Calculations on monoclinic MnMgSe2 (No. 8) (using the MgMnS2 cell parameters) with SCAN yield a calculated energy band gap of 0.31 eV.